DFT results

Cr$_2$UO$_6$ (space group P-31m, No. 162) | r2SCAN | largest local moment 2.29 μB | magnetisation μ$_{0M}$ 0.00 T | energy by which FM order is favored over the best competing order -50 meV per magnetic atom
Mn$_4$Co$_4$BeAl$_5$ (space group Cmmm, No. 65) | r2SCAN | formation enthalpy -0.30 eV atom⁻¹
Na$_2$NiCoO$_4$ (space group Imma, No. 74) | r2SCAN | formation enthalpy -1.46 eV atom⁻¹
VCo3Pd2 (space group P-62m) | r2SCAN | shear elastic modulus 73 GPa | modulus of elasticity in tension 192 GPa
NiOs2O6 (space group R3) | r²SCAN+U | formation enthalpy -1.15 eV atom⁻¹
Pt$_2$SnVSe$_6$ (space group P1, No. 1) | r²SCAN+rVV10 | volume 21.8 Å3/atom
Ba$_{11}$Fe$_6$O$_8$(AsO$_3$)$_2$(AsO$_4$)$_6$ (space group R-3m, No. 166) | r²SCAN+U | computed smallest direct gap 0.54 eV
BaMgSbF (space group P4/nmm, No. 129), (103) facet | r2SCAN | surface energy per unit area 0.58 J m-2
ordered Sr$_{0.6}$Ca$_{0.4}$O (space group P-3m1, No. 164) | r2SCAN | total magnetic moment per atom 0.00 Bohr magnetons per atom
Bi$_2$MoO$_5$ (space group P1, No. 1) | r²SCAN+rVV10 | volume 15.2 Å3/atom
WS2 (space group P-62c) | r²SCAN+rVV10 | energy release (−ΔE) on reactive uptake of O$_2$ 4.41 eV per molecule | first-step O$_2$ uptake by mass 19.4 %
CoRhSi (space group Cmcm, No. 63) | r2SCAN | density 8.66 g/cc | cohesive energy (E$_{coh}$) 5.49 eV atom⁻¹ | DOS at the Fermi level 0.546 per eV per atom